DFT results

hexagonal Na₂CdSn (space group P6₃/mmc, hexagonal)
functional: BLYP
remark: without LO-TO splitting
maximum zone-center phonon frequency (no LO-TO splitting): 155 1/cm

monoclinic PdNiGeSi (space group Pm, monoclinic)
functional: PBEsol
avg. 1NN shell distance (Pd site): 2.592 Å

rhombohedral Ba₂PCl (space group R3̄m, rhombohedral), +3% biaxial strain in the (10-10) plane
functional: PBEsol
strain perpendicular to the (101̄0) plane: -2.182 %

WS2, sheet, +3.2% uniaxial strain in its plane, at right angles to a shortest lattice vector, other dimensions held
functional: PBE
E(ε) − E(0): 12.43 meV/atom
σ2D (uniaxial, tensile positive): 4.188 N/m